First-principles data

indium monoiodide (space group Cmcm, no. 63)
functional: DFT (LDA)
mean electron effective mass: 0.16 electron masses

caesium hexachlorogermanate (space group Fm-3m, no. 225)
functional: DFT (LDA)
mean electron effective mass: 0.58 electron masses